tetragonal BaAu3Si [I4mm] was studied in optB86b-vdW, where its mean density of states in a window of roughly ±0.2 eV centred on E_F equals 0.434 states/eV per atom. monoclinic Ti2MoGeSi5 [C2] was studied in DFT-LDA, where its mean density of states in a window of roughly ±0.2 eV centred on E_F equals 0.294 states/eV per atom.